Calculated properties

At the ωB97M-V//r2SCAN+rVV10 level, the reaction Ga(CF3COO)* + F* + CF3COOH(g) → Ga(CF3COO)2* + HF(g) at a top Ga atom (originally bonded to 5 F) on GaF3(01-12) at its fivefold site (2.01 nm² cell) (remark: not checked against measurements; a state may be metastable) shows a ΔE of ligand uptake of -0.20 eV. According to r2SCAN+rVV10, the reaction Al(NMe2)* + F* + HNMe2(g) → Al(NMe2)2* + HF(g) at a top Al atom (originally bonded to 3 F and 3 O) on fluorinated α-Al2O3(0001), with 10.2 F per nm² (in a rebuilt form of the surface, 1.37 nm² cell) (remark: not checked against measurements; the surface has many rebuilt forms, and lower ones may exist) has a ΔE of ligand uptake of 0.25 eV. According to r2SCAN+rVV10, the reaction Zr* + pyridine(g) → Zr(py)* (py = pyridine) at a top Zr atom (originally bonded to 6 F) on amorphous ZrF4 (1.39 nm² cell) (remark: not checked against measurements; one site of one small amorphous model) has a ΔE of ligand uptake of -1.63 eV. At the rev-vdW-DF2//r2SCAN+rVV10 level, the reaction Zr* + NMe3(g) → Zr(NMe3)* at a top Zr atom (originally bonded to 6 F; already out on the surface, 6.4 Å from its lattice site) on ZrO2(-111) (monoclinic, fluorinated surface, 18.0 F/nm²) (in a rebuilt form of the surface, 1.33 nm² cell) (remark: not checked against measurements; the surface has many rebuilt forms, and lower ones may exist; the surface is metastable, as it has a lower form) shows a ΔE of ligand uptake of -1.55 eV.